Compound; Space group; Theory; Result
In2Rh3Nb; P4/mmm, no. 123; r2SCAN; "elastic constant (C11) 275 GPa; elastic constant (C12) 129 GPa; elastic constant (C13) 155 GPa; elastic constant (C33) 257 GPa; elastic constant (C44) 97.4 GPa; elastic constant (C66) 67.6 GPa"
zinc citrate dihydrate; P-1, no. 2; r2SCAN+rVV10; "elastic constant (C44) 12.5 GPa; elastic constant (C55) 24.9 GPa; elastic constant (C66) 19.0 GPa; elastic constant (C14) 8.2 GPa; elastic constant (C15) 3.5 GPa; elastic constant (C16) 6.4 GPa"
Ca3Y3N5; P-1; r2SCAN; "elastic constant (C11) 194 GPa; elastic constant (C12) 48.7 GPa; elastic constant (C13) 37.7 GPa; elastic constant (C22) 180 GPa; elastic constant (C23) 68.5 GPa; elastic constant (C33) 156 GPa"
FeCo2F6; C2/m, no. 12; r2SCAN+U; elastic constant (C46) -9.2 GPa
Au3SrSi; P4/nmm, no. 129; r2SCAN; "elastic constant (C11) 102 GPa; elastic constant (C12) 72.0 GPa; elastic constant (C13) 83.1 GPa; elastic constant (C33) 132 GPa; elastic constant (C44) 33.8 GPa; elastic constant (C66) 47.5 GPa"
Li2MnSnS4; Pc; r2SCAN; "elastic constant (C44) 17.0 GPa; elastic constant (C55) 15.9 GPa; elastic constant (C66) 14.2 GPa; elastic constant (C15) 0.2 GPa; elastic constant (C25) 0.1 GPa; elastic constant (C35) 0.3 GPa"
USiSe; I4/mmm; r2SCAN; "elastic constant (C11) 175 GPa; elastic constant (C12) 47.3 GPa; elastic constant (C13) 56.6 GPa; elastic constant (C33) 110 GPa; elastic constant (C44) 60.8 GPa; elastic constant (C66) 72.3 GPa"
Fe2LaSr3O8; Amm2, no. 38; r2SCAN+U; "elastic constant (C44) 78.5 GPa; elastic constant (C55) 77.4 GPa; elastic constant (C66) 76.5 GPa"
CrMoSi4; P4/mmm, no. 123; r2SCAN; "elastic constant (C11) 399 GPa; elastic constant (C12) 118 GPa; elastic constant (C13) 96.0 GPa; elastic constant (C33) 533 GPa; elastic constant (C44) 218 GPa; elastic constant (C66) 197 GPa"
ZnPO3F; P-1, no. 2; r2SCAN; "elastic constant (C11) 127 GPa; elastic constant (C12) 32.8 GPa; elastic constant (C13) 28.1 GPa; elastic constant (C22) 72.6 GPa; elastic constant (C23) 15.6 GPa; elastic constant (C33) 25.0 GPa"
strontium cobalt tungstate; P-1, no. 2; r2SCAN+U; "elastic constant (C44) 36.1 GPa; elastic constant (C55) 52.1 GPa; elastic constant (C66) 69.5 GPa; elastic constant (C14) 16.4 GPa; elastic constant (C15) -3.5 GPa; elastic constant (C16) -15.2 GPa"
CoPtO4; P21/c; r2SCAN+U; elastic constant (C46) -47.7 GPa
GaSc4SiO; Cmcm, no. 63; r2SCAN; "elastic constant (C44) 44.1 GPa; elastic constant (C55) 79.6 GPa; elastic constant (C66) 43.8 GPa"
NbLi5O5; C2/c, no. 15; r2SCAN; "elastic constant (C11) 183 GPa; elastic constant (C12) 61.3 GPa; elastic constant (C13) 29.8 GPa; elastic constant (C22) 112 GPa; elastic constant (C23) 61.8 GPa; elastic constant (C33) 140 GPa"
BaSe3; P21212; r2SCAN+rVV10; "elastic constant (C11) 55.7 GPa; elastic constant (C12) 15.6 GPa; elastic constant (C13) 12.5 GPa; elastic constant (C22) 59.4 GPa; elastic constant (C23) 20.9 GPa; elastic constant (C33) 71.1 GPa"
CoHf2; I4/mcm, no. 140; r2SCAN; "elastic constant (C11) 190 GPa; elastic constant (C12) 157 GPa; elastic constant (C13) 67.6 GPa; elastic constant (C33) 219 GPa; elastic constant (C44) 40.4 GPa; elastic constant (C66) 50.6 GPa"
ZnTi2Zr2; C2/c, no. 15; r2SCAN; "elastic constant (C11) 146 GPa; elastic constant (C12) 83.6 GPa; elastic constant (C13) 78.0 GPa; elastic constant (C22) 132 GPa; elastic constant (C23) 53.0 GPa; elastic constant (C33) 163 GPa"
Zn2Co5SiB2; P4/mbm, no. 127; r2SCAN; "elastic constant (C11) 373 GPa; elastic constant (C12) 169 GPa; elastic constant (C13) 156 GPa; elastic constant (C33) 441 GPa; elastic constant (C44) 143 GPa; elastic constant (C66) 106 GPa"
ZrCl4; P2/c; r2SCAN+rVV10; "elastic constant (C11) 21.8 GPa; elastic constant (C12) 7.0 GPa; elastic constant (C13) 6.6 GPa; elastic constant (C22) 21.3 GPa; elastic constant (C23) 7.7 GPa; elastic constant (C33) 37.8 GPa"
Al2GeO4; Ama2, no. 40; r2SCAN; "elastic constant (C11) 136 GPa; elastic constant (C12) 35.5 GPa; elastic constant (C13) 43.5 GPa; elastic constant (C22) 87.8 GPa; elastic constant (C23) 15.8 GPa; elastic constant (C33) 163 GPa"
double hexagonal close-packed cerium; -; r2SCAN; "elastic constant (C11) 76.6 GPa; elastic constant (C12) 17.8 GPa; elastic constant (C13) 8.5 GPa; elastic constant (C33) 111 GPa; elastic constant (C44) 20.5 GPa"
Al8Cu4YSi; I4/mmm, no. 139; r2SCAN; "elastic constant (C11) 188 GPa; elastic constant (C12) 65.7 GPa; elastic constant (C13) 67.8 GPa; elastic constant (C33) 195 GPa; elastic constant (C44) 76.2 GPa; elastic constant (C66) 78.8 GPa"
C9H7BrO2; P1, no. 1; r2SCAN+rVV10; "elastic constant (C11) 27.0 GPa; elastic constant (C12) 7.2 GPa; elastic constant (C13) 6.2 GPa; elastic constant (C22) 25.3 GPa; elastic constant (C23) 14.4 GPa; elastic constant (C33) 28.2 GPa"
In5Ru4La9; I4/mmm, no. 139; r2SCAN; "elastic constant (C11) 85.0 GPa; elastic constant (C12) 33.5 GPa; elastic constant (C13) 30.8 GPa; elastic constant (C33) 137 GPa; elastic constant (C44) 22.5 GPa; elastic constant (C66) 10.0 GPa"